Computed values

Mg grown pseudomorphically on the clean (100) surface of cubic TaN was studied in RPBE (remark: the same calculation in r2SCAN+rVV10 missed its lab check on wetting; depends on the slab's thickness, as the crystal is unstable; includes a change of the substrate itself; a soft, vacancy-free slab, unlike the real crystal), where its energy per atom to add monolayer 1 from the unstrained bulk metal (negative if it wets) equals -0.25 eV, its energy per atom to add monolayer 2 from the unstrained bulk metal equals 0.22 eV, its change in surface energy from the first monolayer, against the bulk metal equals -0.42 J/m² and its binding energy per atom of the first monolayer against free atoms (positive if bound) equals 1.59 eV.